According to HSE06, AlN has a computed electronic band gap of 5.7 eV. As measured, it has a band gap of 6.2 eV (wurtzite, 300 K, direct).

At the rev-vdW-DF2 level, Ga2TeSe (P3m1) (remark: doubtful: the gap is so narrow that the bands may be inverted) shows an orientationally averaged effective hole mass (harmonic average) of 0.193 m_0.